First-principles data

HISS predicts that substitutional carbon (C_O) with additional hydrogen near the a-HfO₂/a-InGa₃Zn₂O₈ heterointerface (1.9 angstroms inside the InGa₃Zn₂O₈ (amorphous) from interface 1) (remark: one site in one model; shallow levels aren't counted; the passivant doesn't stay bonded at the defect; includes a wider rearrangement of the stack; its depth differs with its charge) has a stable charge with the Fermi level at the VBM of amorphous InGa3Zn2O8 of 7 e and a stable charge with the Fermi level at the CBM of amorphous InGa3Zn2O8 of 5 e.